TiF2 (Fm-3m) by r2SCAN+rVV10//rev-vdW-DF2 (remark: open d shells are described poorly without a U; only collinear orders in a small cell were searched) -> net magnetic moment per formula unit 2 μB, largest atomic moment 1.82 μB
spinel Co₃O₄ by optB88-vdW//rev-vdW-DF2 (remark: open d shells are described poorly without a U; only collinear orders in a small cell were searched) -> net magnetic moment per formula unit 0.00 μB, largest atomic moment 2.29 μB; vs experiment: ordered moment 3.26 μB (spinel, for Co, 4.2 K, Co2+ on tetrahedral A sites)